r2SCAN meta-GGA gives Au migration by the interstitial mechanism in TiSi2 in Cmcm (axes a < c < b) a μ(Au) at the transition state of 0 Bohr magnetons, a relaxation volume at the saddle point of 29.9 Å^3, a minimum Au-Si distance at the transition state of 2.25 angstrom and a minimum Au-Ti distance at the transition state of 2.63 angstrom.